We ran r2SCAN+rVV10 on the reaction O-Al(acac)2* + H2O + H2O → O-Al(OH)(acac)* + Hacac + H2O (co-reactant's ligand exchange; following O-H* + Al(acac)3 → O-Al(acac)2* + Hacac; the grafted Al is bonded to one O of the surface) on α-cristobalite SiO2(101) surface with 4.9 single silanol groups/nm² (1.63 nm² cell) and found that its net change over the step in the simulation cell's out-of-plane dipole (positive outwards, initial surface to final surface, any gas-phase product removed) is -0.05 e Å.